Simulation summary

According to PBE+D3(BJ)+SOC, ordered K₀.₅Rb₀.₅SrCl₃ [Cmmm] (remark: doubtful: it includes the strain energy of another functional's geometry) has a ΔH_mix relative to RbSrCl₃ (P4/mbm) and KSrCl₃ (P4/mbm) of 0.591 meV per atom.
According to DFT (r2SCAN), ordered Sn₀.₂₅Si₀.₇₅ [P3m1] has a cell parameter a of 4.027 angstrom and a unit cell dimension c of 6.683 angstrom.
At the DFT (r2SCAN) level, ordered Si₀.₁₂₅Ge₀.₈₇₅ [P4̄3m] shows an average volume per atom of 22.5 Å³ per atom.
At the DFT (PBEsol) level, CuPt-type GaAs₀.₅Sb₀.₅ shows a cell parameter a of 4.167 angstrom, a unit cell dimension c of 20.44 angstrom, a volumetric mass density of 5.447 g cm⁻³, a mean nearest-neighbour (NN) spacing of 2.503 angstrom and a minimum distance between any two atoms of 2.450 angstrom.